Computed values

| Formula | Case | Theory | Remark | log10 uptake rate ratio (bare Si to SiO₂) at 400 °C | log10 uptake rate ratio (bare Si to SiO₂) at 500 °C | log10 uptake rate ratio (bare Si to SiO₂) at 600 °C |
|---|---|---|---|---|---|---|
| bare buckled-dimer Si(100)-p(2×2) vs a-SiO₂ (4.1 OH/nm²) | initial uptake of PCl3 with no inhibitor, precursor at 10 Pa | transition-state theory on HSE06-D3(BJ)//r2SCAN+rVV10 (no better than guessing on published processes) | r2SCAN+rVV10 missed its lab check on sticking probabilities; first steps on ideal surfaces, not a film's selectivity; one patch of a glass that a learned potential made; the slab has a lower form; this approach missed its lab check on selectivity; uptake on bare Si may be too high | 11.0 | 10.0 | 9.2 |